We ran r²SCAN on S at the Ir Σ3 (112)[1-10] symmetric tilt GB (fcc) (solute at the most compressed Ir site of the GB, 1 atom per 0.72 nm²) (remark: this method missed its lab check) and found that its E_seg vs. substitutional solute in bulk Ir (E_seg < 0: segregation favored) is -0.34 eV.